Compound; Symmetry; Case; Method; Remark; Result
SnGeAs₄Te₈; C2/m; -; r²SCAN+rVV10; -; "mean distance from Ge to its 6 nearest neighbours 2.978 Å; mean distance from Sn to its 6 nearest neighbours 3.059 Å"
YSc₂Ni₃(110) surface; P4/mmm; 4.5 Å thick film; LDA; doubtful: it includes the strain energy of another functional's geometry; surface energy 1.32 J/m2
K₃Na₂I₅; Immm; substitutional Te impurity at the I site (next to 4 K and 2 Na), on 1 of 15 sublattice sites; r²SCAN; -; "net spin moment of the cell 1 μB; largest spin moment on one atom 0.628 μB"
ZrTiVN4; Cmc21; -; GGA-PBEsol; -; energy of formation -1.45 eV/atom
La₂Cr₂C₃; C2/m; -; mBEEF; -; density of states within about 0.4 eV of the Fermi level 0.654 states/eV per atom
Cu₂MoCl₆; R3̄; two-dimensional crystal, thickness 1 layer; r²SCAN+D3(BJ); -; "mean distance to the nearest neighbour 2.232 Å; height between the outermost atoms 2.862 Å; lattice constant a 6.228 Å"
Ba₄CaTe₅(112̄0) surface; R3̄m; 9.6 Å thick film; r²SCAN; -; surface energy 0.54 J/m2
MnB₂TiO₆; R3̄; neutral H at an interstitial site, calculated in a cell of 40 atoms; LAK; -; "net spin moment of the cell 21 μB; largest spin moment on one atom 4.549 μB"
Sr₃CaPd₄P₄; Pmm2; -; r²SCAN; -; bulk modulus 82 GPa
MgNi4As2; P42/mnm; neutral As vacancy, 28-atom cell, from the pure elements; GGA-PBEsol; -; defect formation energy 1.93 eV
AgBr₃(112̄0) surface; R3̄m; 6.3 Å thick film; SCAN; doubtful: it includes the strain energy of another functional's geometry; surface energy 0.14 J/m2
CdAlSbTe; R3m; substitutional Ag impurity at the Cd site, on 1 of 7 sublattice sites; MACE-MPA-0+D3(BJ) (machine-learned potential); -; substitution energy 0.64 eV
KMnCl3; P-1; neutral Cl vacancy (site 1 of 3), 30-atom cell; HISS; -; "calculated widest gap near the Fermi level 3.235 eV; calculated gap between filled and empty levels 1.484 eV; net spin moment of the cell 1 μB; largest spin moment on one atom 4.500 μB"
Ag2Al; P4/nmm; (100) surface, 8.6 Å film; WC; -; work function 4.23 eV
MgSn₃O₄; -; neutral Sn vacancy (site 1 of 2) in a sheet, pure-element reservoirs, 32-atom supercell; MACE-MPA-0 (machine-learned potential); -; defect formation energy 1.86 eV
Ag₃CuAl₂(110) surface; P4mm; 4.3 Å thick film; r²SCAN; -; surface energy 1.07 J/m2